Calculated properties

| formula | theory | result |
|---|---|---|
| Se_Si at the a-Ti0.50Si0.50/Si contact (plane 3, site 5, 4 Si neighbours, wide sample 7) | HSE06 with spin–orbit coupling | segregation energy relative to the bulk -1.40 eV; ΔΦBn -0.246 eV |
| Σ13(134) GB in Mo containing an interstitial C impurity in cavity 1 | r²SCAN | segregation energy per defect -1.71 eV; GB expansion eGB 0.299 Å |
| arsenic dopant replacing silicon at site 1 of atomic plane 4 (coordinated by 4 Si) at the interface between silicon and amorphous Ti0.33Si0.67, sample 3 | r²SCAN | excess volume introduced by the dopant 1.16 Å^3; residual energy after dopant removal 0.00059 eV; residual volume change after dopant removal (absolute value) 0.15 Å^3 |
| a Σ5(210) grain boundary in Rh with F for its roomy atom | r²SCAN (our DFT code, on a learned potential's structure) | area-specific resistance 0.6 fΩ m² |
| Σ11(113) grain boundary in Mo with C at interstitial site 1, S at interstitial site 3 and a vacancy at the most open host site | PET-MAD (a learned potential, grain ang: 16, relaxed ang: 12) | segregation energy per defect -0.81 eV; GB expansion eGB 1.00 Å |
| Sb for Si in the film (site 3, with 3 Ti, 1 Ge and 2 Si as neighbours) at a contact of amorphous Ti0.50(Si,Ge)0.50 on Si0.5Ge0.5, sample 17 | HSE06 with spin–orbit coupling | segregation energy relative to the bulk -1.36 eV; ΔΦBn 0.03 eV |
| silicon jump from O to O past the Ir-substituted Si⁴⁺ site in model D of the Si(110)–SiO2 interface (Si–O–Si bond angles 158° and 144° around site 29) | HSE | E_form vs. the atom in crystalline Si -0.55 eV; reaction energy of the hop -0.930 eV |
| B substituting for Si in atomic layer 2 of the interface between amorphous Ti0.50Si0.50 and Si (site 2, coordinated by 1 Ti and 3 Si, sample 16) | r²SCAN (our DFT code, unrelaxed, k points: 2) | segregation energy relative to the bulk -0.42 eV; ΔΦBn 0.186 eV |
| elimination of C2F4 from F3Si-CF2CF3 | ωB97M-V (PySCF) | reaction barrier 1.829 eV |
| Si⁰ → Si²⁺ → O hop of Ga in Si(110)/SiO2 interface model E (entry 32, d_Si-Si = 2.33 Å, θ_Si-O-Si = 138°) | HSE06 (VASP, on relaxed structures, arrangements: 3, test path: True) | E_mig 0.58 eV |
| a Σ5(310) grain boundary in Mo with S for its roomy atom, in a 3-fold cell | PET-MAD (a learned potential, grain ang: 16, relaxed ang: 11) | segregation energy per defect -1.34 eV; grain boundary energy (GBE) 1.18 J/m²; GB expansion eGB 0.490 Å |
| chemisorbed oxygen on Rh(111) dosed at 600 K with 300 L of O2 | BEEF-vdW (VASP) | differential adsorption energy ΔE_diff of the last O adatoms -1.22 eV; mean Ead of atomic oxygen -1.56 eV |
| S for Ge in the film (site 6, with 7 Ti and 2 Si as neighbours) at a contact of amorphous Ti0.62(Si,Ge)0.38 on Si0.5Ge0.5, sample 4 | HSE06 (VASP, unrelaxed, k points: 2) | segregation energy relative to the bulk -2.59 eV; ΔΦBn -0.054 eV |
| O/Mo(1 ML)/Ag/Au(111) | BEEF-vdW (Quantum ESPRESSO) | adsorption energy E_ads of O at 1/4 monolayer -4.96 eV |
| -3%-strained Os(1 ML)/Au(111) surface with adsorbed oxygen | r²SCAN (VASP, free layers: 3, k points: 16, layers: 6) | adsorption energy E_ads of O at 1/4 monolayer -3.60 eV |
| substitutional As on Si site 2 (4 Co and 2 Si neighbors) in the film of the amorphous Co0.50Si0.50/Si contact (sample 1) | HSE06 with spin–orbit coupling | segregation energy relative to the bulk -0.47 eV; ΔΦBn -0.04 eV |